Computed values

HSE06 gives Ir3W (Pmmn, no. 59) a DOS near EF (about ±0.2 eV) of 0.400 states/eV per atom. HSE06 gives the (100) surface of Ag2SnSTe2 (Cmc21) (19.9 Å film) a computed direct band gap of 0.923 eV. r2SCAN predicts that the (100) surface of Cu2La4O (I4/mmm, no. 139) (9.8 Å slab) has a work function φ of 2.43 eV. HISS predicts that GaFe (R-3m, no. 166) has a DOS near EF (about ±0.4 eV) of 0.245 states/eV per atom, a spin polarization around the Fermi energy of -36.93 % and a maximum atom-resolved spin moment of 2.833 μB. PBEsol gives a Mn_Cu center in Al5CuHf (P4/mmm, no. 123) (1 in every 4 substituted) an energy of substitution of -1.09 eV. HSE06 predicts that a S_F center in CuBaSeF (P4/nmm, no. 129) (1 in every 8 substituted) has a computed width of the largest electronic gap close to EF of 2.546 eV and a computed electronic gap between occupied and empty levels of 0.000 eV. In the lab, CuBaSeF (P4/nmm) shows a band gap of 3.0 eV (298 K, bulk, undoped). r2SCAN predicts that the (001) surface of alpha-cristobalite silicon(IV) oxide (8.8 Å slab) has an ionization potential (IP) of 8.33 eV. In the lab, SiO2 (amorphous) shows an ionisation energy of 9.4 eV. PET-OMAD-S (machine-learned potential) gives Zn4CdS2Te3 (R3m, no. 160) a lowest zone-centre optic mode frequency (negative when imaginary) of 27.26 cm⁻¹.